## hydroxylated monoclinic HfO2(-111), with 2.3 terminal OH and 2.3 bridging OH per nm², band of the Hf-O stretch of OH bonded to two Hf (the lower in wavenumber of 2 such; one mode per cell) at the reacting site after the step O-H* + HfBr4 → O-HfBr3* + HBr, 1.3 nm² cell
r2SCAN+rVV10 results
remark: the product may have lower forms
average length of the stretching bonds: 2.142 Å
axial component of the bond's Cartesian interatomic force constant: 6.5 eV/Å²

## H/Ge(100)-(2×1) with H-Ge-Ge-H dimers, etch step (*Ge)2GeBr2 → the surface without it + GeBr2(g) (GeBr2 leaving; once the site has reacted with 1 HBr), 1.28 nm² cell
r2SCAN+rVV10 results
post-reaction outward dipole of the simulation cell minus that of the pre-reaction surface (any gas-phase product excluded): 0.16 e Å

## CH3CH2CH3/Ni2Al3(10-11) (Al-terminated)
rev-vdW-DF2 results
d(C–C) in the adsorbate: 1.52 Å

## reaction Al(CH3)2(Cp)* → Al(CH3)(Cp)* + CH3* on Al-terminated NiAl(100)
rev-vdW-DF2 results
remark: this method missed its lab check; an adsorbate's ring lies on the surface, and has nearly left its metal
forward barrier Ea,fwd, referenced to the adsorbed reactant: 0.49 eV

## WSi2 (space group I4/mmm), Sb on W's site, rich limits set by the pure elements or spontaneous vacancies, ignoring other compounds
r2SCAN results
remark: not checked against measurements; may not be converged with the cell's size
solution energy of Sb under W-rich conditions, relative to bulk Sb: 7.59 eV
solution energy of Sb under Si-rich conditions, relative to bulk Sb: 6.65 eV

## HfZrO4 (space group #7), complex of a Si substitutional on Hf and an O-site vacancy, polar orthorhombic phase, Hf and Zr in alternate (001) planes, charge +1, spin 1/2, on the O site with 2 Hf and 2 Zr at a mean 2.19 Å, about C1 symmetry, nucleus: Hf with 6 O at 2.02 to 2.28 Å, with the most spin
HSE06 results
remark: hardly checked against measurements for such a metal; this charge is never the stable one; the isotropic part lacks core polarization
¹⁷⁷Hf A-tensor eigenvalue of smallest magnitude: 116 MHz
intermediate-magnitude principal value of the ¹⁷⁷Hf hyperfine tensor: 123 MHz
largest-magnitude principal value of the ¹⁷⁷Hf hyperfine tensor: 152 MHz

## the reactant complex of the gas-phase ligand exchange HfH3Cl + BH3 → HfH4 + BH2Cl, singlet
r2SCAN-D4//ωB97X-D3(BJ) results
remark: not checked against measurements
ΔH_298 with respect to the isolated reactants: -253.7 kJ mol⁻¹

## H-capped Si0.5Ge0.5(100)-(2×1) surface (one H per dimer atom) to which 6.5 O per nm² have been added, recoil ejection of O from the surface, kick along the outward normal to the O atom, which has 1 O-Ge and 1 O-Si bonds to the surface and lies 1.23 Å below the highest atom, 1.22 nm² cell at 0 K
r2SCAN results
remark: Bader's method divides the host's own bonds unreliably
average QTAIM charge of the Ge atoms directly bonded to it before the impulse: 0.76 e
average QTAIM charge of the Si atoms directly bonded to it before the impulse: 3.07 e